First-principles data

Ca2MgZn (P4/mmm) was studied in DFT-r2SCAN, where its number of electrons in occupied 3d states per Zn atom equals 10 and its mean energy of the filled zinc 3d states measured from the Fermi level equals -7.01 eV.

Within DFT-r2SCAN, lanthanum gold aluminum silicide (La2Au5Al8Si2) (Cmmm) is found to have a number of electrons in occupied 3p states per Al atom of 2.2, a mean energy of the filled aluminum 3p states measured from the Fermi level of -3.66 eV, a number of electrons in occupied 3p states per Si atom of 2.9 and a mean energy of the filled silicon 3p states measured from the Fermi level of -3.09 eV.

Within DFT-r2SCAN, Fe3AlGe (R-3m) is found to have a number of electrons in occupied 4p states per Ge atom of 2.9 and a mean energy of the filled germanium 4p states measured from the Fermi level of -3.72 eV.

Within DFT-r2SCAN, nickel indium selenide (Ni2InSe3) (P-3m1) is found to have a number of electrons in occupied 3d states per Ni atom of 8.7, a mean energy of the filled nickel 3d states measured from the Fermi level of -2.49 eV, a number of electrons in occupied 5s states per In atom of 1.5, a mean energy of the filled indium 5s states measured from the Fermi level of -4.96 eV, a number of electrons in occupied 5p states per In atom of 1.5 and a number of electrons in occupied 4p states per Se atom of 4.5.

hexagonal GdPdAl was studied in DFT-r2SCAN, where its number of electrons in occupied 5d states per Gd atom equals 2.1, its mean energy of the filled gadolinium 5d states measured from the Fermi level equals -2.38 eV, its number of electrons in occupied 4f states per Gd atom equals 7.0, its mean energy of the filled gadolinium 4f states measured from the Fermi level equals -5.31 eV, its number of electrons in occupied 4d states per Pd atom equals 9.2 and its mean energy of the filled palladium 4d states measured from the Fermi level equals -3.66 eV.

PbFe3O(PO4)3 (P21/m) was studied in r2SCAN+U, where its number of electrons in occupied 6s states per Pb atom equals 1.9, its mean energy of the filled lead 6s states measured from the valence band edge equals -4.75 eV, its number of electrons in occupied 6p states per Pb atom equals 0.8, its mean energy of the filled lead 6p states measured from the valence band edge equals -3.72 eV, its number of electrons in occupied 3d states per Fe atom equals 5.6 and its mean energy of the filled iron 3d states measured from the valence band edge equals -5.75 eV.

cobalt iron aluminum oxide (CoFeAlO4) (P41) was studied in r2SCAN+U, where its number of electrons in occupied 3d states per Co atom equals 7.2, its mean energy of the filled cobalt 3d states measured from the valence band edge equals -2.65 eV, its number of electrons in occupied 3d states per Fe atom equals 5.7, its mean energy of the filled iron 3d states measured from the valence band edge equals -6.19 eV, its number of electrons in occupied 3p states per Al atom equals 0.6 and its mean energy of the filled aluminum 3p states measured from the valence band edge equals -5.25 eV.

Within DFT-r2SCAN, intermetallic ZrZnIn (P63/mmc) is found to have a number of electrons in occupied 4d states per Zr atom of 3.3, a mean energy of the filled zirconium 4d states measured from the Fermi level of -1.88 eV, a number of electrons in occupied 3d states per Zn atom of 9.9, a mean energy of the filled zinc 3d states measured from the Fermi level of -7.67 eV, a number of electrons in occupied 5s states per In atom of 1.2 and a mean energy of the filled indium 5s states measured from the Fermi level of -6.54 eV.

calcium lanthanum nickel antimonide (CaLaNi2Sb2) (P63/mmc) was studied in DFT-r2SCAN, where its number of electrons in occupied 5d states per La atom equals 2.1, its mean energy of the filled lanthanum 5d states measured from the Fermi level equals -2.32 eV, its number of electrons in occupied 4f states per La atom equals 0.2, its mean energy of the filled lanthanum 4f states measured from the Fermi level equals -1.35 eV, its number of electrons in occupied 3d states per Ni atom equals 9.0 and its mean energy of the filled nickel 3d states measured from the Fermi level equals -1.29 eV.

Within r2SCAN+U, Sr2WMoO6 (P21/c) is found to have a number of electrons in occupied 5d states per W atom of 3.3, a mean energy of the filled tungsten 5d states measured from the valence band edge of -5.64 eV, a number of electrons in occupied 4d states per Mo atom of 4.1, a mean energy of the filled molybdenum 4d states measured from the valence band edge of -3.95 eV, a number of electrons in occupied 2p states per O atom of 5.1 and a mean energy of the filled oxygen 2p states measured from the valence band edge of -4.83 eV.

2H-silver aluminum oxide was studied in DFT-r2SCAN, where its number of electrons in occupied 4d states per Ag atom equals 9.7, its mean energy of the filled silver 4d states measured from the valence band edge equals -3.35 eV, its number of electrons in occupied 3p states per Al atom equals 0.7, its mean energy of the filled aluminum 3p states measured from the valence band edge equals -4.69 eV, its number of electrons in occupied 2p states per O atom equals 5.1 and its mean energy of the filled oxygen 2p states measured from the valence band edge equals -3.71 eV.

Sc3Pd2Al4 (C2/m) was studied in DFT-r2SCAN, where its number of electrons in occupied 3d states per Sc atom equals 1.8, its mean energy of the filled scandium 3d states measured from the Fermi level equals -1.90 eV, its number of electrons in occupied 4d states per Pd atom equals 9.2, its mean energy of the filled palladium 4d states measured from the Fermi level equals -3.77 eV, its number of electrons in occupied 3p states per Al atom equals 2.4 and its mean energy of the filled aluminum 3p states measured from the Fermi level equals -2.68 eV.

yttrium cobalt gallium silicide (Y3CoGa3Si2) (P-62m) was studied in DFT-r2SCAN, where its number of electrons in occupied 4p states per Ga atom equals 2.2, its mean energy of the filled gallium 4p states measured from the Fermi level equals -3.57 eV, its number of electrons in occupied 3p states per Si atom equals 2.9 and its mean energy of the filled silicon 3p states measured from the Fermi level equals -2.96 eV.

Within r2SCAN+rVV10, C14H12N2O5S (P21) is found to have a number of electrons in occupied 2p states per C atom of 2.8, a mean energy of the filled carbon 2p states measured from the valence band edge of -4.29 eV, a number of electrons in occupied 1s states per H atom of 0.7, a mean energy of the filled hydrogen 1s states measured from the valence band edge of -5.27 eV, a number of electrons in occupied 2p states per O atom of 4.6 and a mean energy of the filled oxygen 2p states measured from the valence band edge of -3.14 eV.

intermetallic CeNiZn (P-62m) was studied in DFT-r2SCAN, where its number of electrons in occupied 3d states per Zn atom equals 9.9 and its mean energy of the filled zinc 3d states measured from the Fermi level equals -7.16 eV.

Mn2Co2NiPtGa2 (P-4m2) was studied in DFT-r2SCAN, where its number of electrons in occupied 5d states per Pt atom equals 9.0, its mean energy of the filled platinum 5d states measured from the Fermi level equals -4.17 eV, its number of electrons in occupied 4s states per Ga atom equals 1.3, its mean energy of the filled gallium 4s states measured from the Fermi level equals -7.64 eV, its number of electrons in occupied 4p states per Ga atom equals 2.7 and its mean energy of the filled gallium 4p states measured from the Fermi level equals -3.97 eV.

LaCuGa2Al4 (P4/mmm) was studied in DFT-r2SCAN, where its number of electrons in occupied 4s states per Ga atom equals 1.0, its mean energy of the filled gallium 4s states measured from the Fermi level equals -7.59 eV, its number of electrons in occupied 4p states per Ga atom equals 2.3, its mean energy of the filled gallium 4p states measured from the Fermi level equals -3.48 eV, its number of electrons in occupied 3p states per Al atom equals 2.1 and its mean energy of the filled aluminum 3p states measured from the Fermi level equals -4.02 eV.

Cu3Co3Te2O16 (P1) was studied in r2SCAN+U, where its number of electrons in occupied 5p states per Te atom equals 1.3, its mean energy of the filled tellurium 5p states measured from the valence band edge equals -6.09 eV, its number of electrons in occupied 2p states per O atom equals 4.9 and its mean energy of the filled oxygen 2p states measured from the valence band edge equals -3.45 eV.

intermetallic Sc12Pt6In (Im-3) was studied in DFT-r2SCAN, where its number of electrons in occupied 5p states per In atom equals 3.2 and its mean energy of the filled indium 5p states measured from the Fermi level equals -1.83 eV.

K4MnRu4(CO3)8·8H2O (P-1) was studied in r2SCAN+U+rVV10, where its number of electrons in occupied 1s states per H atom equals 0.4, its mean energy of the filled hydrogen 1s states measured from the valence band edge equals -8.43 eV, its number of electrons in occupied 2p states per C atom equals 1.4, its mean energy of the filled carbon 2p states measured from the valence band edge equals -7.64 eV, its number of electrons in occupied 2p states per O atom equals 4.8 and its mean energy of the filled oxygen 2p states measured from the valence band edge equals -5.11 eV.

LaBi3Ti3O12 (Pc) was studied in DFT-r2SCAN, where its number of electrons in occupied 6p states per Bi atom equals 1.3, its mean energy of the filled bismuth 6p states measured from the valence band edge equals -3.53 eV, its number of electrons in occupied 3d states per Ti atom equals 2.0, its mean energy of the filled titanium 3d states measured from the valence band edge equals -3.10 eV, its number of electrons in occupied 2p states per O atom equals 4.9 and its mean energy of the filled oxygen 2p states measured from the valence band edge equals -2.33 eV.

Within r2SCAN+rVV10, C16H12N2O (P21) is found to have a number of electrons in occupied 2p states per C atom of 2.8, a mean energy of the filled carbon 2p states measured from the valence band edge of -5.24 eV, a number of electrons in occupied 1s states per H atom of 0.7, a mean energy of the filled hydrogen 1s states measured from the valence band edge of -5.86 eV, a number of electrons in occupied 2p states per O atom of 4.6 and a mean energy of the filled oxygen 2p states measured from the valence band edge of -3.48 eV.

Within r2SCAN+rVV10, C10H10AgF6N4PS (P21212) is found to have a number of electrons in occupied 2p states per N atom of 3.5, a mean energy of the filled nitrogen 2p states measured from the valence band edge of -4.52 eV, a number of electrons in occupied 1s states per H atom of 0.7, a mean energy of the filled hydrogen 1s states measured from the valence band edge of -6.10 eV, a number of electrons in occupied 3p states per S atom of 3.9 and a mean energy of the filled sulfur 3p states measured from the valence band edge of -2.30 eV.

CaU3P4 (Cmmm) was studied in DFT-r2SCAN, where its number of electrons in occupied 6d states per U atom equals 2.6, its number of electrons in occupied 5f states per U atom equals 2.9, its mean energy of the filled uranium 5f states measured from the Fermi level equals -0.69 eV, its number of electrons in occupied 3p states per P atom equals 3.7 and its mean energy of the filled phosphorus 3p states measured from the Fermi level equals -2.56 eV.

Within r2SCAN+rVV10, potassium lithium zirconium telluride (KLiZrTe3) (P21/m) is found to have a number of electrons in occupied 3p states per K atom of 6.0, a mean energy of the filled potassium 3p states measured from the valence band edge of -14.11 eV, a number of electrons in occupied 4d states per Zr atom of 2.7, a number of electrons in occupied 5s states per Te atom of 1.8, a mean energy of the filled tellurium 5s states measured from the valence band edge of -10.50 eV and a number of electrons in occupied 5p states per Te atom of 4.8.

Sr2ScTaO6 (Fm-3m) was studied in DFT-r2SCAN, where its number of electrons in occupied 3d states per Sc atom equals 1.2, its mean energy of the filled scandium 3d states measured from the valence band edge equals -2.73 eV, its number of electrons in occupied 5d states per Ta atom equals 2.4, its mean energy of the filled tantalum 5d states measured from the valence band edge equals -3.64 eV, its number of electrons in occupied 2p states per O atom equals 5.1 and its mean energy of the filled oxygen 2p states measured from the valence band edge equals -2.05 eV.

cerium protactinium oxide (Ce6PaO12) (R-3) was studied in r2SCAN+U, where its number of electrons in occupied 5d states per Ce atom equals 1.2, its mean energy of the filled cerium 5d states measured from the Fermi level equals -4.60 eV, its number of electrons in occupied 4f states per Ce atom equals 1.0, its mean energy of the filled cerium 4f states measured from the Fermi level equals -0.77 eV, its number of electrons in occupied 6d states per Pa atom equals 1.6 and its mean energy of the filled protactinium 6d states measured from the Fermi level equals -5.31 eV.

Within DFT-r2SCAN, Ag7SeS2F2 (Imm2) is found to have a number of electrons in occupied 4d states per Ag atom of 9.8, a mean energy of the filled silver 4d states measured from the Fermi level of -3.25 eV, a number of electrons in occupied 4p states per Se atom of 4.8, a mean energy of the filled selenium 4p states measured from the Fermi level of -2.63 eV, a number of electrons in occupied 3p states per S atom of 4.8 and a mean energy of the filled sulfur 3p states measured from the Fermi level of -3.25 eV.

intermetallic Cs3NaZn2Sn2 (Pm) was studied in DFT-r2SCAN, where its number of electrons in occupied 5p states per Cs atom equals 6.0, its mean energy of the filled cesium 5p states measured from the valence band edge equals -10.10 eV, its number of electrons in occupied 3d states per Zn atom equals 10, its mean energy of the filled zinc 3d states measured from the valence band edge equals -7.17 eV, its number of electrons in occupied 5s states per Sn atom equals 1.7 and its mean energy of the filled tin 5s states measured from the valence band edge equals -6.46 eV.

Within r2SCAN+U, tavorite-type ferric hydroxysulfate is found to have a number of electrons in occupied 3d states per Fe atom of 5.6, a mean energy of the filled iron 3d states measured from the valence band edge of -5.66 eV, a number of electrons in occupied 1s states per H atom of 0.3, a mean energy of the filled hydrogen 1s states measured from the valence band edge of -5.43 eV, a number of electrons in occupied 3p states per S atom of 1.2 and a mean energy of the filled sulfur 3p states measured from the valence band edge of -6.39 eV.

iron aluminum carbide (Fe8Al4C) (Pmm2) was studied in DFT-r2SCAN, where its number of electrons in occupied 3d states per Fe atom equals 6.8, its mean energy of the filled iron 3d states measured from the Fermi level equals -2.78 eV, its number of electrons in occupied 3p states per Al atom equals 2.6, its mean energy of the filled aluminum 3p states measured from the Fermi level equals -4.11 eV, its number of electrons in occupied 2p states per C atom equals 3.6 and its mean energy of the filled carbon 2p states measured from the Fermi level equals -5.55 eV.

Zn2Ga6Sn (C2/m) was studied in DFT-r2SCAN, where its number of electrons in occupied 3d states per Zn atom equals 9.9, its mean energy of the filled zinc 3d states measured from the Fermi level equals -7.85 eV, its number of electrons in occupied 4s states per Ga atom equals 1.2, its mean energy of the filled gallium 4s states measured from the Fermi level equals -6.09 eV, its number of electrons in occupied 4p states per Ga atom equals 2.2 and its mean energy of the filled gallium 4p states measured from the Fermi level equals -3.93 eV.